lone copper adatom at an A step on Cu(111) whose edge has germanium in every second site; transition-state theory on PBEsol with r2SCAN+rVV10's prefactor (remark: the same calculation in r2SCAN+rVV10 missed its lab check on barriers; the added element's arrangement is assumed); jump rate per path parallel to the step at its foot, 25 °C: 4.2e+06 s⁻¹; jump rate per path parallel to the step at its foot, 100 °C: 6.7e+07 s⁻¹; jump rate per path parallel to the step at its foot, 250 °C: 1.6e+09 s⁻¹; jump rate per path parallel to the step at its foot, 400 °C: 8.9e+09 s⁻¹
Y-substituted InGaZnO4 (R3m, 25% of the Ga sublattice, 3.1×10²¹ cm⁻³), crystal with separate Ga and Zn layers, neutral dopants in a periodic supercell, undoped r2SCAN lattice parameters, without SOC; DFT (r2SCAN) (remark: not checked against measurements); shift of the valence band maximum on doping, referenced to the host atomic cores: 0.017 eV; Bloch character retained by the valence band edge: 94 %; Y character of the VBM: 0.7 %; doping-induced conduction band edge shift (aligned at the host cores): 0.198 eV; Bloch character retained by the conduction band edge: 88 %; Y contribution to the conduction band minimum: 2.8 %